r²SCAN run on Zr3O, slab cut parallel to the (11-20) plane, ~11 Å thick finished: vacuum work function = 3.33 eV
r²SCAN run on TiNbSb in I4mm, (100) surface, 3.5 Å film finished: vacuum work function = 3.59 eV
GGA-PBEsol run on (10-10) Ca2MgAg3 surface in P-3m1, #164, 13.0 Å thick film finished: vacuum work function = 3.32 eV
GGA-PBEsol run on (11-20) LaTaSi3 surface in P6_3/mmc, #194, 9.3 Å thick film finished: vacuum work function = 4.39 eV
optB88-vdW run on SnB2O3F2 in P31m, #157, atomically thin sheet, thickness of 5 layers (remark: doubtful) finished: vacuum work function = 10.08 eV
HSE06 run on ZrRhZnIn in F-43m, (110) surface, 6.9 Å film finished: vacuum work function = 4.11 eV
r²SCAN+SOC run on (0 0 1) Pd4Cu5 surface in Immm, #71, 10.6 Å thick film finished: vacuum work function = 4.91 eV
GGA-PBEsol run on Ti2CO, slab cut parallel to the (110) plane, thickness ~8 Å, V replacing the outermost Ti atoms finished: vacuum work function = 3.84 eV